Within r2SCAN+rVV10, amorphous Ge38In19Se43 (remark: a learned potential made the glass) is found to have a specific heat capacity in the harmonic approximation at 100 K of 0.215 kJ/(kg K), a specific heat capacity in the harmonic approximation at 150 K of 0.254 kJ/(kg K), a specific heat capacity in the harmonic approximation at 200 K of 0.271 kJ/(kg K), a specific heat capacity in the harmonic approximation at 250 K of 0.281 kJ/(kg K), a specific heat capacity in the harmonic approximation at room temperature of 0.286 kJ/(kg K) and a specific heat capacity in the harmonic approximation at 400 K of 0.292 kJ/(kg K). Within r2SCAN+rVV10, amorphous Ge49S37Se14 (remark: a learned potential made the glass; its conductivities tend to be high) is found to have a Cahill-Pohl minimum thermal conductivity at room temperature of 0.43 W m-1 K-1, a Cahill-Pohl lower limit to the thermal conductivity at high T of 0.45 W m-1 K-1, a longitudinal wave velocity of 3.20 km s⁻¹ and a shear wave speed of 1.80 km s⁻¹. Within r2SCAN+rVV10, amorphous Si0.54Y0.26Mg0.2O1.67 (remark: a learned potential made the glass) is found to have a density ρ of 3.321 g cm⁻³, an elastic modulus of 90.883 GPa, a mean cationic coordination number ⟨CN⟩ of 4.791, a mean bond distance of 1.947 Å and a formation energy per atom of -3.223 eV/atom. amorphous C67H33 at 2.654 g/cm³ was studied in r2SCAN+rVV10 (remark: a learned potential made the glass; the glass is under strong stress; this method failed its lab check; its conductivities tend to be low), where its vibrational thermal conductivity at 100 K in the Allen–Feldman model equals 0.425 W m-1 K-1, its vibrational thermal conductivity at 150 K in the Allen–Feldman model equals 0.792 W m-1 K-1, its vibrational thermal conductivity at 200 K in the Allen–Feldman model equals 1.16 W m-1 K-1, its vibrational thermal conductivity at 250 K in the Allen–Feldman model equals 1.49 W m-1 K-1, its vibrational thermal conductivity at 400 K in the Allen–Feldman model equals 2.23 W m-1 K-1 and its vibrational thermal conductivity at 500 K in the Allen–Feldman model equals 2.54 W m-1 K-1. amorphous Ge0.21S0.79 was studied in r2SCAN+rVV10 (remark: a learned potential made the glass; its conductivities tend to be high), where its Cahill-Pohl minimum thermal conductivity at room temperature equals 0.30 W m-1 K-1, its Cahill-Pohl lower limit to the thermal conductivity at high T equals 0.30 W m-1 K-1, its longitudinal wave velocity equals 2.45 km s⁻¹ and its shear wave speed equals 1.27 km s⁻¹. Interstitial oxygen in amorphous Ta–O (28.6 at.% Ta and 71.4 at.% O) (averaged over sites) was studied in DFT (r2SCAN) (remark: the same calculation in HSE06 failed its lab check; a learned potential made the glass), where its charge-state transition level (1+/0) referenced to the VBM equals 1.03 eV, its charge-state transition level (0/1-) referenced to the VBM equals 1.49 eV, its charge-state transition level (1-/2-) referenced to the VBM equals 0.90 eV, its charge-state transition level (0/2-) referenced to the VBM equals 1.20 eV and its charge-state transition level (1+/2-) referenced to the VBM equals 1.14 eV. A lanthanum-on-aluminum substitution in amorphous Al–O (40 at.% Al and 60 at.% O) (averaged over sites) was studied in hybrid DFT (HSE06) (remark: this method failed its lab check; a learned potential made the glass; often metastable; the carrier often lies away from the defect), where its charge-state transition level (0/1-) referenced to the VBM equals 5.59 eV and its charge-state transition level (0/1-) under the CBM equals -0.13 eV. A cobalt-on-silicon substitution in amorphous Hf–Si–O (16.7 at.% Hf, 16.7 at.% Si and 66.7 at.% O) (averaged over sites) was studied in hybrid DFT (HSE06) (remark: this method missed its lab check; a learned potential made the glass; only 3 of 6 sites gave a value; often inside a band), where its vertical charge transition level above the VBM, charge -2 to -3 equals 6.36 eV and its E_c − E_vert(-2→-3) equals -0.40 eV. amorphous Al0.5Si0.29La0.21O1.645 was studied in hybrid DFT (HSE06) (remark: a learned potential made the glass), where its computed energy gap including band tails equals 5.632 eV. Within r2SCAN with HSE06's shift, amorphous Ag0.14Te0.86 (remark: a learned potential made the glass) is found to have an optical constant n at 1550 nm of 5.500. Within r2SCAN+rVV10, amorphous Al0.38La0.32Hf0.3O1.65 (remark: a learned potential made the glass) is found to have a Cahill-Pohl minimum thermal conductivity at room temperature of 0.91 W m-1 K-1, a Cahill-Pohl lower limit to the thermal conductivity at high T of 1.0 W m-1 K-1, a longitudinal wave velocity of 5.10 km s⁻¹ and a shear wave speed of 2.59 km s⁻¹. Interstitial C in amorphous HfO2 (mean over sites) was studied in hybrid DFT (HSE06) (remark: this method missed its lab check; a learned potential made the glass; often inside a band), where its vertical charge transition level above the VBM, charge +2 to +3 equals -0.06 eV and its E_c − E_vert(+2→+3) equals 5.65 eV. Within DFT (r2SCAN), amorphous Ge23Sb22Se55 (remark: a learned potential made the glass) is found to have an ε(0) of 17.955. amorphous Nb60Ti19Hf13Zr8 oxide was studied in r2SCAN+rVV10 (remark: a learned potential made the glass; this method failed its lab check; its conductivities tend to be low), where its vibrational thermal conductivity at 600 K in the Allen–Feldman model equals 1.01 W m-1 K-1. amorphous Ge0.3Te0.112S0.588 was studied in r2SCAN+D3 (remark: a learned potential made the glass), where its computed bandgap energy with band tails omitted equals 1.949 eV. Within r2SCAN+D3, amorphous Ge0.18Si0.1Se0.511S0.209 (remark: a learned potential made the glass) is found to have a formation energy per atom of -0.257 eV/atom.